Simulation summary

[RPBE] regular Al-O bond near the interface of Al2O3 on Ge(001), 0.9 Å into the amorphous Al2O3 from interface 1, the upper (001) face of Ge against Al2O3, total charge 0, reaction: Al-O + H2O → Al-OH + H-O (remark: one path at one site in one model; an end point may not be fully relaxed; the end is hardly a minimum; not checked against measurements): energy of the final state with respect to the neutral site plus free H2O = 1.04 eV